Q: What does PBEsol give for orthorhombic LaAlC (Cmcm) (remark: without LO-TO splitting)?
A: The highest zone-center phonon frequency is 554 cm⁻¹.

Q: What does PBEsol give for tetragonal MoCu2 (I4/mmm) (remark: without LO-TO splitting)?
A: The highest zone-center phonon frequency is 235 cm⁻¹.

Task: estimate the PET-OMat-S (machine-learned potential) result for tetragonal Co2NiGe3 (P4/mmm) (remark: without LO-TO splitting).
Answer: highest zone-center phonon frequency 198 cm⁻¹

Task: estimate the PBEsol result for cubic CsKWBr6 (F-43m) (remark: without LO-TO splitting).
Answer: highest zone-center phonon frequency 214 cm⁻¹

Task: estimate the PBEsol result for tetragonal Ti2CrIr2NiIn2 (P-4m2) (remark: without LO-TO splitting).
Answer: highest zone-center phonon frequency 259 cm⁻¹

Task: estimate the r2SCAN+D4 result for monoclinic C20F18 (C2) (remark: without LO-TO splitting).
Answer: highest zone-center phonon frequency 1682 cm⁻¹

Task: estimate the SevenNet-0 (machine-learned potential) result for Ti3Ir2NiGa2Al (Amm2) (remark: without LO-TO splitting).
Answer: highest zone-center phonon frequency 275 cm⁻¹

Q: What does HSE06+D3(BJ) give for monoclinic C10H4F3NO2S (P21/c) (at a pressure of 8 GPa) (remark: without LO-TO splitting)?
A: The highest zone-center phonon frequency is 3392 cm⁻¹.